According to RPBE ΔSCF on r²SCAN+rVV10 geometries, a surface Ta atom (bonded to 10 Ta, and to Cl of the adsorbate; 0.1 Å above the adsorbate-free surface's top heavy atom; one of 6 alike) beside reacted SiCl4 (split into ClSi (on Ta) and 3 × Cl (on Ta)) on clean Ta(110) surface (coverage 0.81 per nm²) (remark: its lab check passed, but had no case like this; other products may be lower) has a BE(Ta 4f7/2) relative to the Fermi edge with single-line experimental calibration of 22.00 eV and a Ta 4f7/2 relative binding energy (substrate line set to zero) of 0.43 eV.